First-principles data

Calculations on MgMnN2 (110) (I-42d) (8.0 Å slab) with PBEsol (remark: doubtful) yield a calculated band gap of 0.0 eV.